compound & space group & system & theory & remark & result \\
\hline
amorphous In-Ga-Zn-O (In:Ga:Zn = 1:2:1) & - & O atom (bonded to 1 In, 2 Ga and 1 Zn; 3.96 Å from the defect) at interstitial H (charge -1; as a hydroxyl; nearest metals Ga at 2.4 Å, Zn at 2.5 Å, Zn at 2.5 Å, In at 2.6 Å and Ga at 2.8 Å) & DFT-r2SCAN & not checked against measurements; a learned potential made the glass; metals trap two of the electrons, and in HSE06 such forms are almost never as stable as charge +1; without the cell's charged background, about 0.2 eV higher per unit of positive charge; with the core hole its sign may differ & initial-state contribution to the O 1s binding energy shift from the average over O atoms in the defect-free film 0.21 eV; O 1s BE shift (initial state only, same atom, defective minus pristine) 0.06 eV \\
amorphous InGaZnO4 of low density (5.53 g/cm³) & - & O atom (bonded to 2 In and 1 Ga; 2.77 Å from the defect) at an O vacancy (charge +2; the missing O was bonded to 1 In and 2 Ga; nearest metals In at 2.1 Å, Ga at 2.6 Å, Ga at 2.6 Å, In at 3.3 Å and Zn at 3.4 Å) & DFT-r2SCAN & not checked against measurements; a learned potential made the glass; without the cell's charged background, about 0.2 eV higher per unit of positive charge; with the core hole its sign may differ & initial-state contribution to the O 1s binding energy shift from the average over O atoms in the defect-free film 0.54 eV; O 1s BE shift (initial state only, same atom, defective minus pristine) 0.15 eV \\
amorphous In-Ga oxide (In:Ga = 2:1) & - & O atom (bonded to 4 In; 3.64 Å from the defect) at an O vacancy (charge +2; the missing O was bonded to 3 In and 1 Ga; nearest metals In at 2.1 Å, Ga at 2.1 Å, In at 2.4 Å, In at 2.7 Å and Ga at 3.1 Å) & DFT-r2SCAN & such values missed their lab check; a learned potential made the glass & NQCC C_Q for ¹⁷O 2.77 MHz; asymmetry parameter η of the electric field gradient tensor 0.53 \\
Ce-substituted Pca2₁ HfO₂, 3.12% of cation sites & - & zero stress, one Hf₃₁CeO₆₄ special quasirandom structure (SQS) & DFT-PBEsol & not checked against measurements & Hill-averaged bulk modulus 219 GPa; G_H 111 GPa \\
the gas-phase dissociative electron attachment e⁻ + MoO2HCl → Mo(O)HCl + O⁻ & - & - & ωB97M-V//ωB97X-D3(BJ) & not checked against measurements; unsure, as CCSD(T) disagrees & thermochemical threshold at 0 K 4.56 eV \\
the reaction NH* → H* + N* on Ru(0001) precovered with 9.8 NH per nm² & - & 1.02 nm² cell & harmonic transition-state theory on rev-vdW-DF2 & this method missed its lab check on clean surfaces' barriers; the layer rearranges into a higher form than its reference, and a lower one may exist & log10 of the rate constant of the forward reaction in s⁻¹ at 200 °C 2.5; log10 of the rate constant of the forward reaction in s⁻¹ at 300 °C 4.4; log10 of the rate constant of the forward reaction in s⁻¹ at 400 °C 5.8; lg(k_rev/s⁻¹) at 300 °C, site-normalised, unit coverages 6.6 \\
OH-terminated amorphous HfO₂ (6.7 OH nm⁻²) & - & reaction Mo(C6H6)2 → Mo(C6H6)* + C6H6, cell footprint 1.19 nm² & optB88-vdW//r2SCAN+rVV10 & r2SCAN+rVV10 missed its lab check on barriers; a lower path may exist; a structure isn't fully relaxed; one patch of a glass that a learned potential made; the saddle covers only part of the step; the saddle may be that of another motion & energy of the transition state with respect to the separated reactants 0.37 eV \\
amorphous Ga2O3 & - & O atom (bonded to 3 Ga; 3.10 Å from the defect) at interstitial H (charge +1; as a hydroxyl; nearest metals Ga at 2.4 Å, Ga at 2.5 Å, Ga at 2.6 Å, Ga at 2.7 Å and Ga at 3.2 Å) & DFT-r2SCAN & not checked against measurements; a learned potential made the glass; without the cell's charged background, about 0.2 eV higher per unit of positive charge; with the core hole its sign may differ & initial-state contribution to the O 1s binding energy shift from the average over O atoms in the defect-free film -0.37 eV; O 1s BE shift (initial state only, same atom, defective minus pristine) 0.10 eV \\
single Al adatom on hydroxylated α-Al2O3(0001), with 15.3 bridging OH per nm² & - & unreacted with the surface & HSE06+D3(BJ)//r2SCAN+rVV10 & the same calculation in r2SCAN+rVV10 missed its lab check & adatom adsorption energy vs. free atom, sign chosen so that positive means bound 1.44 eV \\
two-atom system of uncharged F and Sc in free space & - & zero of energy at infinitely separated atoms, lowest electronic state obtained & scalar-relativistic CCSD(T) & not checked against measurements & V(r = 0.125 Å) 9527.2 eV; V(r = 0.15 Å) 6979.6 eV; V(r = 0.2 Å) 4046.7 eV; V(r = 0.25 Å) 2524.3 eV; V(r = 0.3 Å) 1679.0 eV; V(r = 0.35 Å) 1181.0 eV \\
gas-phase dissociative ionization e⁻ + OsMe4 → OsMe3 + CH3⁺ + 2 e⁻ & - & - & B2GP-PLYP-D3(BJ)//ωB97X-D3(BJ) & not checked against measurements & thermochemical threshold at 0 K 12.77 eV \\
clean Ge(001)-2×1, with its top layer of Sb & - & reaction 2 Sb (top layer) → Sb2(g) + a dimer vacancy (desorption of a group V dimer) at the two atoms of one dimer (bare Sb and bare Sb), 2.56 nm² cell & rev-vdW-DF2//r2SCAN+rVV10 & not checked against measurements; for the first to leave a perfect terrace & net reaction energy to the desorbed, separated products 4.23 eV \\
TiCpCl3 adsorbed on N/Ti-terminated TiN(100) & - & - & rev-vdW-DF2 & - & ΔZPE_ads -0.01 eV; q_ads (Bader) -0.85 e; adsorption-induced work function change at a coverage of one adsorbate per 1.07 nm² 0.28 eV; wavenumber of the stiffest harmonic adsorbate mode 3161 cm⁻¹ \\
O diffusion in the Rh bulk & - & - & DFT-r2SCAN & this method missed its lab check & E(substitutional O) − E(most stable O state there) 0.28 eV; ΔE(O_i) relative to the most stable O state there 0.00 eV \\
GaN & - & P_N, electrically neutral, 1x10^20 defects/cc & r2SCAN + T-matrix and Boltzmann transport & this method missed its lab check & average rate of phonon scattering by defects at 1 THz from bond-stiffness changes alone 0.020 ns⁻¹; average rate of phonon scattering by defects at 1.5 THz from bond-stiffness changes alone 0.11 ns⁻¹; average rate of phonon scattering by defects at 2 THz from bond-stiffness changes alone 0.42 ns⁻¹; average rate of phonon scattering by defects at 3 THz from bond-stiffness changes alone 3.8 ns⁻¹; average rate of phonon scattering by defects at 4 THz from bond-stiffness changes alone 40 ns⁻¹; average rate of phonon scattering by defects at 6 THz from bond-stiffness changes alone 37 ns⁻¹ \\
added Ga atom in a-SiBCN (8% H) & - & E_F − E_VBM = E_g/2 & DD-PBE0 on r2SCAN geometries & not checked against measurements; the glass is a bond-switching model; the guest binds to a flaw of the glass in some cells & minimum-energy charge state q 1 e \\
Sc₃Ni₂Si₃ & Cmcm, orthorhombic & crystal structure from r²SCAN, cell edges a, b, c in order of increasing length & PBEsol + Boltzmann transport with a constant mean free path & not checked against measurements & [ρ(B) − ρ(0)]/ρ(0) (orbital, B ⊥ J, mean of three axes, Bλ = 100 T nm) 1.0 %; [ρ(B) − ρ(0)]/ρ(0) (orbital, B ⊥ J, mean of three axes, Bλ = 1000 T nm) 27 %; orbital Δρ/ρ (B ∥ I, three-axis average, Bℓ = 100 T nm) 0.25 %; orbital Δρ/ρ (B ∥ I, three-axis average, Bℓ = 1000 T nm) 5.2 % \\
hydroxylated bixbyite In₂O₃(111) surface with a bridging OH density of 3.4 nm⁻² & - & reaction O-H* + SiH(NMe2)3 → O-SiH(NMe2)2* + HNMe2 (first ligand exchange), cell cross-section 1.78 nm² parallel to the surface & r2SCAN+rVV10 & not checked against measurements & adsorption energy before reaction (negative if bound) -1.13 eV; net reaction energy including product desorption, from separated reactants to separated products -1.56 eV; best-site reaction energy including product desorption, from separated reactants to separated products (best of the sites found) -1.70 eV; E(adsorbed products) − E(separated reactants), before desorption -2.04 eV; ΔE_des of the gaseous product 0.48 eV \\
HfSiO₄ & I4₁/amd, tetragonal & La_Si & DD-RSH-CAM & less sure for a partly filled d or f shell; a charge may not be stable; this method missed its lab check & (+2/+3) triple donor level above the valence band 1.59 eV; (+2/+3) triple donor level below the conduction band 7.27 eV; (+1/+2) double donor level above the valence band 1.74 eV; (+1/+2) double donor level below the conduction band 7.13 eV; (0/+1) donor level above the valence band 3.19 eV; (0/+1) donor level below the conduction band 5.67 eV \\
Ir₃Si & I4/mcm, tetragonal & at the r2SCAN equilibrium geometry & DFT-PBEsol & - & average carrier speed at the Fermi level 2.39 ×10⁵ m/s \\
the reaction SiF2* → SiF* + F* on Si-terminated IrSi(011) (axes b < a < c) & - & - & harmonic transition-state theory on r2SCAN+rVV10//rev-vdW-DF2 & the same calculation in rev-vdW-DF2 missed its lab check on barriers & log10 of the rate constant of the forward reaction in s⁻¹ at 200 °C 6.7; log10 of the rate constant of the forward reaction in s⁻¹ at 300 °C 7.8; log10 of the rate constant of the forward reaction in s⁻¹ at 400 °C 8.5; lg(k_rev/s⁻¹) at 300 °C, site-normalised, unit coverages 9.3; log10 of the reactive uptake coefficient per gas-surface collision at T = 300 °C 0.0 \\
non-crystalline In-Zn oxide of metal composition In:Zn = 1:5 & - & In atom (bonded to 6 O; 3.80 Å from the defect) at an O vacancy (charge +2; the missing O was bonded to 3 In; nearest metals In at 2.1 Å, In at 2.3 Å, In at 2.9 Å, Zn at 2.9 Å and Zn at 3.1 Å) & LAK on r2SCAN geometries & such values missed their lab check, which had only other elements; a learned potential made the glass; includes a lasting rearrangement of the glass & C_Q (e²qQ/h) of ¹¹⁵In -137 MHz \\
amorphous In-Ga-Zn-O (In:Ga:Zn = 1:1:4) & - & Zn atom (neighbours O at 1.97, 2.01, 2.03 and 2.12 Å; nearest metal Zn at 2.90 Å; 2.29 Å from the defect) at an O vacancy (charge +1; the missing O was bonded to 2 In and 2 Zn; nearest metals In at 1.7 Å, Zn at 2.0 Å, Zn at 2.3 Å, Ga at 3.0 Å and In at 3.1 Å) & HSE06 on r2SCAN geometries & a learned potential made the glass; this form is never the stable one in HSE06 & s contribution to the local spin moment in the PAW sphere 0.010 electrons; p-projected spin density integrated over the atomic PAW sphere 0.009 electrons; d-projected spin population within the atomic PAW sphere 0.007 electrons \\
gaseous AlCl2(dmp) & - & name: dichloro(3-dimethylaminopropyl)aluminium & ωB97X-D3(BJ) & - & bond angle ∠(Cl–Al–Cl) 113 deg; Cl-Al-N bond angle (min.) 104 deg; widest angle at aluminum between Al–Cl and Al–N bonds 106 deg \\